Computed values

ordered Sr₀.₇₅Ca₀.₂₅S (space group Cmmm) by r²SCAN => E_f -2.5 eV/atom
Ga₃AgRh₂ (space group P4/mmm) by AM05 => E_f -0.5 eV/atom
Zr4InC2S (space group P-6m2) by LDA => E_f -1.2 eV/atom
Lu2In3Ga3N8 (space group P3m1) by GGA-PBEsol => E_f -0.5 eV/atom
AgAu₃ (space group Pmm2) by PET-MAD-S 1.6 (machine-learned potential) => E_f 0.0 eV/atom
orthorhombic B19 NiTi by SevenNet-0 (machine-learned potential) => E_f -0.4 eV/atom; vs expt.: NiTi (phase not stated): formation enthalpy -67.8 kJ/mol, or -0.351 eV/atom
ordered Hg₀.₅Zn₀.₅Se (space group Pna2₁) by r²SCAN => E_f -0.5 eV/atom
In₂S₂Te (space group I4₁md) by r²SCAN => E_f -0.7 eV/atom
MoTiSi₃C₅ (space group P3m1) by LDA => E_f 0.1 eV/atom
Ca5Mg (space group P4/mmm) by PET-OMat-S (machine-learned potential) => E_f 0.0 eV/atom
Fe₄TiS₄ (space group I4/m) by PET-OMat-S (machine-learned potential) => E_f -0.5 eV/atom
HfSc₂O (space group P6₃/mmc) by GGA-PBEsol => E_f -1.5 eV/atom
GeS₂ (space group P2₁/c) by r²SCAN+D3(BJ) => E_f -0.5 eV/atom; vs expt.: GeS2 (phase not stated): formation enthalpy -125.4 kJ/mol (298 K)
SbCoF₆ (space group R3̄) by GGA-PBEsol => E_f -2.0 eV/atom
Ca3MgRh4N4 (space group I4/mmm) by SevenNet-l3i5 (machine-learned potential) => E_f -0.5 eV/atom
Sn₂Al₃RhSc₃ (space group P6̄2m) by r²SCAN+D3(BJ) => E_f -0.8 eV/atom
Ag₂TeI₆ (space group P3̄1m) by r²SCAN+D3(BJ) => E_f -0.4 eV/atom
Ni5AsTe2 (space group I4/mmm) by r²SCAN (remark: doubtful: it includes the strain energy of another functional's geometry) => E_f -0.2 eV/atom
Ti₃Sc₂N₄ (space group P3̄m1) by BEEF-vdW => E_f -1.6 eV/atom
MoMgBa₂O₆ (space group Fm3̄m) by GGA-PBEsol => E_f -2.8 eV/atom
Mg2LaAg (space group F-43m) by PET-OMAD-S (machine-learned potential) => E_f -0.1 eV/atom
LiIn2BiS2 (space group I-4m2) by LDA (remark: doubtful: it includes the strain energy of another functional's geometry) => E_f -0.6 eV/atom
W₃NbCN₃ (space group Amm2) by r²SCAN => E_f -0.5 eV/atom
AlCuO₂ (space group I4̄2d) by r²SCAN+D3(BJ)-ATM => E_f -2.1 eV/atom